Calculated properties

aqueous In–N cleavage intermediate of In(OH)₂(H₂O)-NH₂ (cluster model for InN) with HF as the attacking reagent, 3 further explicit waters, etchant at 1 mol/L, a path on which the metal first binds the new group; at this point: with the bond whole and a new group other than water on the metal by B3LYP-D4/C-PCM => In-N bond distance (bond to the leaving group) 2.281 Å, new In–F bond length 2.095 Å, angle between the newly formed bond and the leaving-group bond 97 deg
gaseous In(NH2)3, name: triamidoindium by ωB97X-D3(BJ) => distance from central In to ligand N 2.018 Å, θ_N-In-N 120 deg
gaseous In(NH2)2, name: diamidoindium by ωB97X-D3(BJ) => distance from central In to ligand N 2.056 Å, θ_N-In-N 112 deg
gaseous In(NH2)2⁻, singlet, anion of: diamidoindium by ωB97X-D3(BJ) => distance from central In to ligand N 2.158 Å, θ_N-In-N 92 deg
gaseous In(NHMe)3 by PBE0-D3(BJ) => d_In-N (central atom-ligand bond) 2.019 Å, intrinsic atomic orbital partial charge on the central indium 1.10 e, QTAIM atomic charge q(In) at the central atom 1.60 e
gaseous In(NMe2)2⁻, singlet, anion of: bis(dimethylamido)indium by ωB97X-D3(BJ) => distance from central In to ligand N 2.172 Å, θ_N-In-N 94 deg
aqueous In(OH)2(H2O)-NHIn(OH)2(H2O), before any attack on the bond shown by the dash, its lowest tautomer has a proton moved by B3LYP-D4/C-PCM => In-N bond distance (bond to the leaving group) 2.187 Å
second intermediate in the aqueous oxidation of the In-N bond of In(OH)2(H2O)-NH2 (a cluster model of InN) by Br2, 3 further explicit waters, etchant at 1 mol/L, multistep oxidation; at this point: with the bond whole and no new group other than water on the metal after the oxidant has split by B3LYP-D4/C-PCM => In-N bond distance (bond to the leaving group) 2.342 Å
the second intermediate in the aqueous cleavage of the In-N bond of In(OH)2(H2O)-NHIn(OH)2(H2O) (a cluster model of InN) by H3PO4, 3 further explicit waters, etchant at 1 mol/L, a path on which the metal first binds the new group; at this point: with the bond whole and a new group other than water on the metal by B3LYP-D4/C-PCM => In-N bond distance (bond to the leaving group) 2.214 Å
In(OH)F(H₂O)-NHIn(OH)₂(H₂O) in an aqueous medium, before any attack on the bond shown by the dash, its lowest tautomer has a proton moved by B3LYP-D4/C-PCM => In-N bond distance (bond to the leaving group) 2.165 Å
gaseous In(NMe2)2(OiPr) by PBE0-D3(BJ) => d_In-N (central atom-ligand bond) 2.004 Å, d_In-O (central atom-ligand bond) 1.994 Å, intrinsic atomic orbital partial charge on the central indium 1.14 e, QTAIM atomic charge q(In) at the central atom 1.68 e
second saddle point on the path by which F⁻ cleaves the In–N bond of the InN model compound In(OH)₂(H₂O)-NHIn(OH)₂(H₂O) in water, 3 further explicit waters, etchant at 1 mol/L, a path on which the metal first binds the new group; at this point: In-N breaks by B3LYP-D4/C-PCM => In-N bond distance (bond to the leaving group) 3.149 Å, imaginary frequency (absolute value) 107 cm⁻¹